Simulation summary

compound  space group  case  functional  remark  result
low-density non-crystalline InGaZnO4 (mass density 4.75 g/cm³)  -  O atom (neighbours Ga at 1.82 Å (which has 3 O), Zn at 1.94 Å (4 O), In at 2.07 Å (5 O); 2.84 Å from the defect) at an O vacancy (charge 0; the missing O was bonded to 2 In and 1 Ga; nearest metals In at 1.7 Å, Ga at 1.7 Å, In at 1.8 Å, Zn at 3.4 Å and In at 3.8 Å)  r²SCAN  not checked against measurements; a learned potential made the glass; with the core hole its sign may differ  initial-state O 1s core-level binding energy shift relative to the O average in the defect-free film 0.08 eV; initial-state O 1s core-level binding energy shift relative to the same atom in the defect-free structure 0.22 eV
free pair of neutral silver and gold atoms  -  lowest electronic state found, head-on collision, by centre-of-mass energy  scalar-relativistic Hartree-Fock  not checked against measurements  r_min(E = 1000 eV) 0.750 Å; r_min(E = 3000 eV) 0.552 Å
Rh substituting for one Si atom at a depth of 4.4 Å in Si-terminated C54 TiSi2(111)  -  axes a < b < c  BEEF-vdW on rescaled rev-vdW-DF2 geometries  the same calculation in rev-vdW-DF2 missed its lab check on pure metals; the clean surface is partly reconstructed  E_sub (Rh replacing Si, solid Rh and Si as references) 0.53 eV
regular Si-O bonding site near the all-amorphous interface of ZrO2 on SiO2  -  1.4 Å into the amorphous SiO2 from interface 1, total charge 0, reaction: Si-O + H2 → Si-H + H-O  r2SCAN+rVV10  one path at one site in one model; the products have a lower arrangement; not checked against measurements  relative energy of the final state (zero: separated neutral site and H2 gas molecule) 2.84 eV
α-cristobalite SiO2(101) surface with a single-silanol density of 4.9 nm⁻²  -  reaction O-SiH2(NEt2)* + N2O → O-SiH(NEt2)(OH)* + N2 (oxidant's insertion; following O-H* + SiH2(NEt2)2 → O-SiH2(NEt2)* + HNEt2; the grafted Si is bonded to one O of the surface), 1.63 nm² cell  transition-state theory on RPBE//r2SCAN+rVV10  not checked against measurements  log10(rate/s⁻¹) per free site from the gas at 1 Torr, 100 °C -26.2; log10(rate/s⁻¹) per free site from the gas at 1 Torr, 200 °C -20.1; log10(rate/s⁻¹) per free site from the gas at 1 Torr, 300 °C -16.0; log10(rate/s⁻¹) per free site from the gas at 1 Torr, 400 °C -13.2
displacement of 2 H2O from [Zn(H2O)6]²⁺(aq) by H2P2O7²⁻(aq) to form [Zn(H2P2O7)(H2O)4](aq)  -  ligand, in any protonation state: pyrophosphate  PBE0-D3(BJ)/SMD//B3LYP-D4 with no outer waters  the same calculation in ωB97M-V/SMD missed its lab check; the method's mean absolute error on like measurements is 8.8 log units  base-10 logarithm of the binding constant K at 25 °C 12.4
CoSi  No. 198  freestanding 0.66 nm (100) film, 12 atomic layers, both faces Co/Si-terminated and cut 0.87 Å above the next Co/Si layer, 300 K, current along the more conductive in-plane <100> axis  RPBE on rescaled r2SCAN geometries  not checked against measurements; functionals differ widely on its moments; very sensitive to the Fermi level  ballistic Landauer conductance per unit width at μ − E_F = -0.2 eV 3.83 G₀/nm; ballistic Landauer conductance per unit width at μ − E_F = -0.1 eV 2.53 G₀/nm; ballistic Landauer conductance per unit width at μ − E_F = +0.1 eV 4.08 G₀/nm; ballistic Landauer conductance per unit width at μ − E_F = +0.2 eV 3.84 G₀/nm
gas-phase reaction Si(NMe2)3(OiPr) → Si(NMe2)3(OH) + propene  -  -  r2SCAN-D4//PBE0-D3(BJ)  not checked against measurements  one-step activation enthalpy at 298 K 235.7 kJ mol⁻¹
amorphous In-Ga-Zn oxide (In:Ga:Zn = 1:2:1)  -  H atom (neighbours Zn at 1.64 Å (which has 3 O), Zn at 1.69 Å (3 O); nearest O at 2.91 and 2.92 Å) at an O vacancy holding two H (charge 0; as two H on metals; the missing O was bonded to 1 Ga and 3 Zn; nearest metals Zn at 1.7 Å, Zn at 1.9 Å, Zn at 1.9 Å, Ga at 2.4 Å and In at 3.5 Å)  r²SCAN  such values missed their lab check, which had only other elements; a learned potential made the glass; includes a lasting rearrangement of the glass  ²H NMR quadrupolar coupling parameter C_Q 0.060 MHz; quadrupolar asymmetry 0.47
ferroelectric LiTaO3  -  titanium at an interstitial site (Ti_i), with the pure elements as reservoirs  rev-vdW-DF2 with HSE06 band edges  a lower state may be missing; the guest may have taken a host atom's site; not checked against measurements  formation energy (E_F = E_g/2) -5.29 eV; equilibrium charge state for a mid-gap Fermi level 4 e
CH3OH* → CH3O* + H* on Rh(111) precovered with 3.0 CH2CHCH2/nm²  -  1.01 nm² cell  harmonic transition-state theory on optB88-vdW//rev-vdW-DF2  the same calculation in rev-vdW-DF2 missed its lab check on clean surfaces' barriers  log10 of the forward rate coefficient in s⁻¹ at 200 °C 5.9; log10 of the forward rate coefficient in s⁻¹ at 300 °C 6.9; log10 of the forward rate coefficient in s⁻¹ at 400 °C 7.5; log10 of the reverse rate constant in s⁻¹ at 300 °C, per site at unit coverages 7.0
the reaction CH2CH2OH* + O* → CHCH2OH* + OH* on Ru(0001)  -  -  rev-vdW-DF2  this method missed its lab check  E_a relative to separately adsorbed reactants 1.40 eV
free-standing (100) film of 4 cation layers cut from body-centred tetragonal (P42/mnm) ZnO  -  indexed on a 5.5 × 5.5 × 3.3 Å cell, bare  r2SCAN+rVV10  this method missed its lab check  Δd_1,2/d_bulk (cation layers counted from the surface, average of both surfaces) -4.8 %; Δd_2,3/d_bulk (cation layers counted from the surface, average of both surfaces) -2.0 %
(In,Nb)-codoped HfO2 in the non-polar Pbcn phase, with In on 3.12% and Nb on 3.12% of cation sites  -  stress-free, one quasi-random Hf30InNbO64 cell  r2SCAN+rVV10  not checked against measurements  smallest pseudocubic lattice constant 4.898 Å; b_pc (a_pc ≤ b_pc ≤ c_pc) 5.203 Å; longest pseudocubic lattice parameter 5.717 Å
ferroelectric orthorhombic HfO2  -  tungsten-on-hafnium substitution (W_Hf), in its lowest form at each charge  HSE06  not checked against measurements  charge-state +1 relaxation volume, Fermi level pinned to the valence band edge -4.5 Å^3; relaxation volume ΔV_rel of the +1 charge state, Fermi energy at the conduction band edge -3.1 Å^3
Si-I  -  carbon-carbon pair (C_i–C_i), charge -1, C2h symmetry, local vibrational mode: the 4th highest of 5  r²SCAN  -  ¹²C→¹³C isotope shift of the harmonic frequency with both defect C atoms substituted -19.5 cm^-1; change in harmonic wavenumber when one silicon-28 atom 1.81 Å from the defect's carbon is replaced by silicon-30 -4.5 cm^-1